First-principles data

clean (101̄0) surface of AlN, Ga atom (in C4H10Ga; bonded to 2 C, and to 2 N and Al of the surface) of reacted GaEt3 (split into C4H10Ga (on Al and N) and C2H5 (on Al)), 1.08 nm⁻² coverage / HSE06 ΔSCF on r2SCAN+rVV10 geometries (remark: its lab check passed, but had no case like this; its calibration, in a metal, may not carry over; other products may be lower) / binding energy E_b of the gallium 2p3/2 level with respect to the vacuum level of the surface without adsorbates (calibrated to one measured line): 1122.08 eV
bare TiN(100), Ga atom (in ClGa; bonded to Cl) of reacted GaCl3 (split into ClGa (on Ti) and 2 × Cl (on Ti)), coverage 0.86 per nm² / r2SCAN ΔSCF on r2SCAN+rVV10 geometries (remark: its lab check passed, but had no case like this; its calibration, in a metal, may not carry over; other products may be lower) / Ga 2p3/2 core-level binding energy (CLBE, Fermi-level reference, aligned to one measured peak): 1117.93 eV
clean (101̄0) surface of GaN, surface Ga atom (bonded to 3 N, and to Cl of the adsorbate; 0.1 Å below the adsorbate-free surface's top heavy atom; one of 2 alike) beside reacted Si2Cl6 (split into Cl4Si2 (on Ga and N) and 2 × Cl (on Ga)), 1.01 nm⁻² coverage / HSE06 ΔSCF on r2SCAN+rVV10 geometries (remark: its lab check passed, but had no case like this; its calibration, in a metal, may not carry over; other products may be lower) / binding energy E_b of the gallium 2p3/2 level with respect to the vacuum level of the surface without adsorbates (calibrated to one measured line): 1122.86 eV
clean (101̄0) surface of β-Si₃N₄, Ga atom (in a molecule with no bond to the surface; bonded to 2 C) of intact adsorbed GaMe3, 0.76 nm⁻² coverage / r2SCAN ΔSCF on r2SCAN+rVV10 geometries (remark: its lab check passed, but had no case like this; partly dissociated, with a bond stretched by over 18%; its calibration, in a metal, may not carry over; at best metastable, as a reacted form is lower; less sure, as electrons probably drifted into a level that the hole pulls down; a charge-transfer final state, so the main line may lie higher) / binding energy E_b of the gallium 2p3/2 level with respect to the vacuum level of the surface without adsorbates (calibrated to one measured line): 1125.54 eV
clean (110) surface of GaAs, surface Ga atom (bonded to 2 As, and to 2 F of the adsorbate; 0.5 Å below the adsorbate-free surface's top heavy atom) beside reacted ClF3 (split into Cl (on As), F (on As) and 2 × F (on Ga)), 0.74 nm⁻² coverage / HSE06 ΔSCF on r2SCAN+rVV10 geometries (remark: its lab check passed, but had no case like this; its calibration, in a metal, may not carry over; other products may be lower) / binding energy E_b of the gallium 2p3/2 level with respect to the vacuum level of the surface without adsorbates (calibrated to one measured line): 1122.29 eV
Ge(100)-(2×1) with the dangling bond of every dimer atom saturated by one H, Ga atom (in C2H6Ga; bonded to 2 C, and to Ge of the surface) of the adsorbed product of the step Ge-H* + GaMe3 → Ge-GaMe2* + CH4, 0.78 nm⁻² coverage / PBEsol ΔSCF on r2SCAN+rVV10 geometries (remark: its lab check passed, but had no case like this; its calibration, in a metal, may not carry over; the product may have lower forms) / binding energy E_b of the gallium 2p3/2 level with respect to the vacuum level of the surface without adsorbates (calibrated to one measured line): 1121.61 eV